Computed values

formula, space group, system, method, remark, result
"freestanding Hf0.5Zr0.5O2 membrane with (100) faces and 6 cation layers, derived from the polar oIII polymorph (Pca2_1)", -, "polar along c, Hf and Zr ordered in alternate layers, after adsorption of 2 HCl on each face of the 26 Å² cell", HSE06 on r²SCAN+rVV10 geometries, not checked against measurements; the bare film is only metastable, "energy change from the bare film (per HCl taken up, negative if favorable) -1.126 eV"
reconstructed bare monoclinic HfO2(001) with 5.7 nm⁻² of O sites then each taken by 2 Cl, -, "recoil ejection of HfCl2 from the surface, outward normal recoil direction for the entire HfCl2 unit, held by 1 Hf-O and 2 Hf-Cl bonds to the surface, Hf 1.98 Å below the uppermost atom, 1.06 nm² slab at 0 K", r2SCAN meta-GGA, -, mean Bader charge of the O bonded to it (before the kick) -1.29 e
single Cr atom adsorbed on Rh(110), -, -, RPBE, the same calculation in r2SCAN+rVV10 missed its lab check on metal adatoms, adsorption energy from the free atom (negative if bound) -3.268 eV
cleavage of the Si–N bond of the silicon nitride cluster model SiF3-NHSiH3 by H3PO4 in aqueous solution, -, "etchant at 1 mol/L, no additional explicit waters, associative path", ωB97M-V/SMD//B3LYP-D4, this method missed its lab check; ωB97M-V's Si-N barriers are far below those from measured etch rates, "Gibbs energy barrier at 25 °C (largest rise from the reactants or any minimum reached first) 35.9 kJ/mol; log10 of the Eyring rate per bond in s⁻¹ (25 °C, 1 mol/L of etchant) 6.5"
gas-phase dissociative ionization e⁻ + ZrCl3(dmae) → ZrCl3 + dmae⁺ (rearranged) + 2 e⁻, -, dmae: 2-dimethylaminoethoxo, r²SCAN-D4//ωB97X-D3(BJ), not checked against measurements, thermochemical threshold energy at 0 K 10.27 eV
B_Si–H complex near the SiO2/Si(001) interface (model 3), -, at a depth of 7.7 Å in the Si from interface 1, HSE06 hybrid DFT, one site in one model; one charge is only metastable; the passivant doesn't stay bonded at the defect; its depth differs with its charge; this method missed its lab check, transition level above valence band of Si (-1/-2) 1.47 eV
TiRu, #221, "(110) face, Ru site 2.18 Å under the highest surface atom, optimized 1×1 slab, 17.3 Å thick, cut between layers with spacing d = 2.17 Å, Ru + Ti termination at both top and bottom", r2SCAN meta-GGA, -, outward displacement from the bulk site -0.01 Å; lateral displacement from the bulk site 0.00 Å; Bader charge -1.32 e; shortest Ru-Ti distance 2.641 Å
"Ti5Si3 thermal ALD (Ti(CH3CH(CH3)O)4 pulse, then SiH2Cl2 pulse) on the Si/Ti-terminated (0001) face of Ti5Si3", -, "doses: 10 Pa for 2 s then 100 Pa for 10 s, with 5 s purges", a mean-field microkinetic model on RPBE//rev-vdW-DF2 (worse than guessing on published processes), "this model missed its lab check; the model has no sink for the precursor's carbon, so any that stays limits growth; some by-products' volatility is assumed; no growth of Ti5Si3, with solid TiCl3 favoured; that may be false, as this functional puts deposition too far uphill", net Si growth per cycle (100 °C) 0.00 atoms/nm²; net Ti growth per cycle (100 °C) 0.00 atoms/nm²; net Si growth per cycle (200 °C) 0.00 atoms/nm²; net Ti growth per cycle (200 °C) 0.00 atoms/nm²